r²SCAN+rVV10 run on AlN(0001), with OH on three in four of the top Al atoms and H2O on the rest, etch step *Al + *OH + HF(g) + NH3(g) → *Al-F + H2O(g) + NH3(g) (HF turning OH into H2O, with NH3 as the proton's relay), 1.00 nm² cell (remark: one edge is a state of the slab's back; the polar slab has an unscreened field; the surface is metastable, as it has a lower form) finished: calculated E_gap (thin slab, incl. surface states, before reaction) = 3.47 eV